Computed values

TiCl4 adsorbed on bare monoclinic HfO2(001), coverage 0.95 per nm², intact; RPA@PBEsol//r²SCAN+rVV10 (remark: not checked against measurements; the surface is metastable, as it has a lower form; at best metastable, as a reacted form is lower in r2SCAN+rVV10); adsorption energy E_ads (negative = exothermic) -2.79 eV
gas-phase dissociation InH2(NHtBu)⁻ → InH2⁻ + NHtBu; ωB97M-V//ωB97X-D3(BJ) (remark: not checked against measurements); dissociation energy (T = 0 K) 2.06 eV
a-In–Ga–Zn–O with cation ratio In:Ga:Zn = 1:3:6, H atom (neighbours Zn at 1.66 Å (which has 3 O), Zn at 1.73 Å (3 O); nearest O at 2.52 and 2.53 Å) at interstitial H (charge 0; as H on metal; nearest metals Zn at 1.7 Å, Zn at 1.7 Å, Zn at 2.8 Å, Zn at 3.0 Å and Zn at 3.1 Å); LAK on r²SCAN geometries (remark: a learned potential made the glass; the structure isn't a minimum in HSE06; this form is never the stable one in HSE06); ¹H a_iso 415 MHz; smallest-magnitude principal value of the ¹H hyperfine tensor 414 MHz; ¹H HFCC (intermediate-magnitude principal component) 415 MHz; ¹H HFCC (largest-magnitude principal component) 416 MHz
a-In–Ga–Zn–O with cation ratio In:Ga:Zn = 2:1:3, In atom (bonded to 5 O; 3.07 Å from the defect) at interstitial H (charge -1; as a hydroxyl; nearest metals In at 2.5 Å, Zn at 2.7 Å, In at 2.8 Å, In at 2.8 Å and In at 3.1 Å); HSE06 on r²SCAN geometries (remark: such values missed their lab check, which had only other elements; a learned potential made the glass; it may ionize in a larger cell; metals trap two of the electrons, and in HSE06 such forms are almost never as stable as charge +1; includes a lasting rearrangement of the glass; the sign means little, as η is near 1); QCC C_Q for In-115 -290 MHz